Simulation summary

CsZr$_2$I$_5$ (space group P-1) by r2SCAN+rVV10 → net magnetic moment μ 0.00 μB/atom
ThHf$_5$N$_8$ (space group P4$_3$32) by hybrid DFT (HSE06) → calculated energy gap 1.99 eV